Calculated properties

## Ag2CuPS4 [I-4], electrons
r²SCAN + spin-orbit coupling results
Seebeck coefficient at 900 K and a carrier concentration of 1e+18 cm⁻³: -484 μV K⁻¹
Seebeck coefficient at 900 K and a carrier concentration of 1e+19 cm⁻³: -293 μV K⁻¹
Seebeck coefficient at 900 K and a carrier concentration of 1e+20 cm⁻³: -155 μV K⁻¹
Seebeck coefficient at 900 K and a carrier concentration of 1e+21 cm⁻³: -114 μV K⁻¹